At the HSE06 on r2SCAN geometries level, an O atom (bonded to 2 In and 1 Ga; 3.54 Å from the defect) at interstitial H (charge +1; as a hydroxyl; nearest metals Ga at 2.5 Å, In at 2.7 Å, In at 2.7 Å, In at 2.8 Å and Zn at 3.1 Å) in amorphous InGaZnO4 of low density (5.53 g/cm³) (remark: such values missed their lab check; a learned potential made the glass) shows a quadrupole coupling C_Q of ¹⁷O of 5.75 MHz.
At the transition-state theory on optB88-vdW//r2SCAN+rVV10 level, the reaction WF6 → WF5* + F* (opening one of the surface's Si-O bonds) on methylated amorphous SiO2 (a model of SiOCH), with 2.8 Si-CH3 and 1.4 OH per nm² (1.45 nm² cell, gas at 10 Pa) (remark: r2SCAN+rVV10 missed its lab check on sticking probabilities; one patch of a glass that a learned potential made; the slab may have a lower form; with estimated vibrations) shows a log10 of the rate constant of the reaction from the adsorbed state in s⁻¹ (250 °C) of 0.6.
At the ωB97M-V//ωB97X-D3(BJ) level, the gas-phase dissociative ionization e⁻ + styrene → Ph + C2H3⁺ + 2 e⁻ shows a thermochemical threshold energy at 0 K of 13.40 eV.
According to r2SCAN+rVV10, one He atom in HfO₂ in non-crystalline form (lowest-energy site in one cell, centered 2.35 Å from the nearest atom of the pristine glass, shortest contact He–O 2.40 Å) (remark: not checked against measurements; a learned potential made the glass) has a solution energy (from the free gas, negative if bound) of 0.19 eV and a zero-point correction to the solution energy of 0.05 eV.
At the harmonic transition-state theory on optB88-vdW//rev-vdW-DF2 level, the dissociation of adsorbed N₂H₄ into adsorbed NH₂NH and H on Mo(110) with 1.1 preadsorbed ethylbenzene molecules per nm² (1.75 nm² cell, PhEt: ethylbenzene) (remark: the same calculation in rev-vdW-DF2 missed its lab check on clean surfaces' barriers) shows a log10 of the forward rate constant in s⁻¹ (200 °C) of 8.6, a log10 of the forward rate constant in s⁻¹ (300 °C) of 9.4, a log10 of the forward rate constant in s⁻¹ (400 °C) of 9.9 and a log10 of the backward rate constant in s⁻¹ (300 °C, per site at unit coverages) of -2.7.
According to harmonic transition-state theory on RPBE//rev-vdW-DF2, the reaction Ru(EtCp)(dmpd)* → Ru(dmpd)* + (EtCp)* on Ru(0001) precovered with 0.6 dmpd per nm² (1.59 nm² cell, dmpd: 2,4-dimethylpentadienyl) (remark: DFT didn't follow the whole path; the saddle is mainly another motion than the bond's breaking; may be too fast, as any rise to the separated fragments isn't counted; the reactant is unbound in this method, so this means little) has a log10 of the forward rate constant in s⁻¹ (200 °C) of -2.2, a log10 of the forward rate constant in s⁻¹ (300 °C) of 0.3 and a log10 of the forward rate constant in s⁻¹ (400 °C) of 2.1.
At the ωB97M-V//r2SCAN+rVV10 level, the reaction SiH3Cl → SiH3* + Cl* on amorphous Al₂O₃ with 7.2 OH/nm² (1.11 nm² supercell) (remark: r2SCAN+rVV10 missed its lab check on barriers; a lower path may exist; one patch of a glass that a learned potential made; the slab has a lower form) shows a transition-state energy (relative to the separated reactants) of 0.20 eV.
At the DFT (r2SCAN) level, the vacancy left by removing one Si atom from the Si-terminated (011) surface of MnP-type IrSi (unreconstructed surface, lowest-energy termination) (remark: this method missed its lab check on pure metals' adatoms; the perfect crystal would probably distort at 0 K; the crystal distorts easily, so it may depend on the cell) shows a migration barrier (across [100]) of 1.50 eV.
At the DFT (r2SCAN) level, fcc Cu(100) with one adsorbed O atom per cell (102 Å² surface cell) (remark: not checked against measurements) shows a fraction of reflected electrons that keep their in-plane wavevector of 0.64 and a fraction of electrons reflected into another band of 0.00.
According to hybrid DFT (HSE06), an O vacancy near the interface of amorphous SiO2 on amorphous InGaZnO4 (5.6 Å into the amorphous SiO2 from interface 1, at a site bonded to 2 Si, Fermi level at the VBM of amorphous InGaZnO4, against O2 molecules) (remark: one site in one model; not converged with the cell's size; not checked against measurements) has a formation energy (charge +2) of -1.60 eV and a formation energy (charge +1) of 1.86 eV.
At the DFT (r2SCAN) level, a substitutional C dopant adjacent to a substitutional Al dopant in silicon (charge -1, C3v symmetry, local vibrational mode: the highest of 2, 2-fold degenerate) shows a harmonic wavenumber of 632 cm-1, a harmonic wavenumber (64-site cell, one k-point) of 623 cm-1 and a harmonic wavenumber (¹³C in place of ¹²C at the defect's C) of 612 cm-1.
At the harmonic transition-state theory on r2SCAN+rVV10//rev-vdW-DF2 level, the C₂H₄* + O* → CH₂CH* + OH* step on the (211) surface of Rh (remark: the same calculation in rev-vdW-DF2 missed its lab check on barriers; the slab's lower magnetic state isn't used) shows a log10 of the forward rate constant in s⁻¹ (200 °C, per site at unit coverages) of 1.1, a log10 of the forward rate constant in s⁻¹ (300 °C, per site at unit coverages) of 3.0, a log10 of the forward rate constant in s⁻¹ (400 °C, per site at unit coverages) of 4.4 and a log10 of the backward rate constant in s⁻¹ (300 °C, per site at unit coverages) of 1.5.
According to ωB97M-V//ωB97X-D3(BJ), the gas-phase dissociative ionization e⁻ + TaCl4(NMe2) → TaCl4 + NMe2⁺ + 2 e⁻ (remark: not checked against measurements; a ground state's spin is unsure; the ion is taken intact, though it has a lower isomer) has a thermochemical threshold energy at 0 K of 11.96 eV.